First-principles data

| Formula | Symmetry | Case | Functional | Remark | Result |
|---|---|---|---|---|---|
| Co₅Cu₂Ru | P6̄m2 | manganese replacing cobalt (MnCo) (site 2 of 3), 20% Mn doping | PBEsol | doubtful | N(E) within ~0.4 eV of EF 1.146 states/eV per atom; spin polarisation near the Fermi level -15.06 %; total spin moment per cell 4.876 μ_B; maximum local spin moment 1.601 μ_B |
| S₈Sn₂TaZr | P2/m | antimony replacing tin (SbSn) (site 2 of 2), sublattice concentration 1/4 | r2SCAN | - | N(E) within ~0.4 eV of EF 0.312 states/eV per atom |
| Ba2GaAl4Si3 | P-4m2 | neutral Ba vacancy, 30-atom cell | optB86b-vdW | - | N(E) within ~0.4 eV of EF 0.301 states/eV per atom |
| Ge₂Hf₃ | P4/mbm | ruthenium replacing hafnium (RuHf) (6-fold site), sublattice concentration 1/18 | HSE06 | - | N(E) within ~0.4 eV of EF 0.459 states/eV per atom |
| CoNi₃ | P6̄m2 | neutral nickel-on-cobalt antisite defect (NiCo), 36-site supercell | PBEsol | - | N(E) within ~0.4 eV of EF 1.347 states/eV per atom; spin polarisation near the Fermi level -70.28 %; total spin moment per cell 31.64 μ_B; maximum local spin moment 1.741 μ_B |
| Ir₇Nb₅ | Pmm2 | silver replacing iridium (AgIr) (site 5 of 5), sublattice concentration 1/14 | HSEsol | - | N(E) within ~0.4 eV of EF 0.647 states/eV per atom |
| Co3PtAl4 | P4/mmm | Ge substituting for Al, 1 in 16 | r²SCAN+SOC | - | N(E) within ~0.4 eV of EF 0.450 states/eV per atom |
| Sc2RuBi | P4/mmm | Hf substituting for Sc, 1 in 16 | r2SCAN | - | N(E) within ~0.4 eV of EF 0.390 states/eV per atom |
| CaNRh | P4₂/mmc | neutral carbon interstitial defect (Cᵢ), 24-site supercell | HSE06 | - | N(E) within ~0.4 eV of EF 0.303 states/eV per atom |
| InNi₂Np₂ | P4/mbm | - | PBEsol | not the ground state | N(E) within ~0.4 eV of EF 2.701 states/eV per atom; spin polarisation near the Fermi level 73.49 %; maximum local spin moment 3.152 μ_B |
| LaPt₄Zn | F4̄3m | - | optB88-vdW | - | N(E) within ~0.4 eV of EF 0.396 states/eV per atom |
| CuGa₂V | P4/mmm | - | WC | - | N(E) within ~0.4 eV of EF 0.442 states/eV per atom |
| Pt3TeS2Se3 | P3m1 | neutral Se interstitial, 36-atom cell | rVV10 | - | N(E) within ~0.4 eV of EF 0.287 states/eV per atom |
| CoGa₂Ir | Fm3̄m | palladium replacing iridium (PdIr), sublattice concentration 1/8 | LDA | - | N(E) within ~0.4 eV of EF 0.552 states/eV per atom; maximum local spin moment 0.056 μ_B |
| BIn₂LaRu₂ | P4/mmm | neutral helium interstitial defect (Heᵢ), 24-site supercell | vdW-DF3-opt2 | - | N(E) within ~0.4 eV of EF 0.443 states/eV per atom |
| MgRu₂Sc₃ | P4/mmm | - | PBEsol | - | N(E) within ~0.4 eV of EF 0.555 states/eV per atom |
| As₃La₆Se₂Te | P1̄ | neutral arsenic-site vacancy (VAs) (site 2 of 2), 36-site supercell | PBEsol | - | N(E) within ~0.4 eV of EF 0.502 states/eV per atom |
| AuCu₃In | C2/c | - | r2SCAN | - | N(E) within ~0.4 eV of EF 0.265 states/eV per atom |
| Ag₃AuSb₄Te₄ | Cm | - | r2SCAN | - | N(E) within ~0.4 eV of EF 0.217 states/eV per atom; highest Γ-point phonon frequency of the simulation cell 175.5 cm^-1; mixing energy relative to AgSbTe and AuSbTe in the C2/m structure 3.641 meV/atom |
| IrSe₂Zr₆ | P6̄2m | - | r2SCAN | - | N(E) within ~0.4 eV of EF 0.607 states/eV per atom |
| Al₂InZr | I4̄m2 | neutral aluminum-site vacancy (VAl) (site 1 of 2), 36-site supercell | v2-sregTM | - | N(E) within ~0.4 eV of EF 0.455 states/eV per atom |
| beta-AlNi | - | - | TPSS | - | N(E) within ~0.4 eV of EF 0.447 states/eV per atom |
| Co₂GeMn | Fm3̄m | nickel replacing manganese (NiMn), sublattice concentration 1/8 | r2SCAN | - | N(E) within ~0.4 eV of EF 0.357 states/eV per atom; spin polarisation near the Fermi level 50.06 %; total spin moment per cell 39.04 μ_B; maximum local spin moment 3.286 μ_B |
| In5S8 | I-4m2 | neutral S vacancy (3-fold site), 26-atom cell | PBEsol | - | N(E) within ~0.4 eV of EF 0.098 states/eV per atom |